First-principles data

Task: estimate the HSE06+SOC result for negative charge carriers (e⁻) in orthorhombic calcium bismuth tantalate [Cmc2$_{1}$].
Answer: Seebeck coefficient at 900 K (doping 1e+18 per cm³) -660 μV/K, Seebeck coefficient at 900 K (doping 1e+19 per cm³) -462 μV/K, Seebeck coefficient at 900 K (doping 1e+20 per cm³) -268 μV/K and Seebeck coefficient at 900 K (doping 1e+21 per cm³) -116 μV/K